DFT results

DFT-r2SCAN run on TaNbWRu(110) surface (F-43m), thickness t = 6.7 Å finished: work function Φ = 4.64 eV
DFT-HSE06 run on In4As3Sb (P1) finished: calculated largest E_g near the Fermi energy = 0.252 eV, calculated energy separation between the highest filled and lowest empty states = 0.252 eV
DFT-r2SCAN run on hafnium monoboride(001) surface (Cmcm), thickness t = 11.2 Å finished: surface energy γ = 2.82 J/m²
DFT-r2SCAN run on HfNi2B2 (I4/mmm), (100) surface, 10.2 Å film finished: calculated electronic band gap = 0.00 eV
MACE-MPA-0 (machine-learned potential) run on W3MoS2Se4Te2 (P3m1), Br(Se) (site 3 of 4), 1-in-12 replacement (remark: doubtful: it includes the strain energy of another functional's geometry) finished: energy of substitution = 0.86 eV
DFT-HSE06 run on K2CuBr3 (Pnma), Se substituting for Br (site 1 of 3), 1 in 24 finished: calculated largest E_g near the Fermi energy = 2.270 eV, net spin magnetisation per cell = 1 μB, maximum atom-resolved spin moment = 0.406 μB
BEEF-vdW run on chromium monogermanide, film, in (10-10) orientation,, roughly 12 angstroms thick finished: density of states N(E) averaged over approximately E_F ± 0.2 eV = 0.964 states/eV per atom
DFT-PBEsol run on BaLaPd2Sb2(11-20) surface (P-3m1), thickness t = 4.6 Å finished: density of states N(E) averaged over approximately E_F ± 0.2 eV = 1.171 states/eV per atom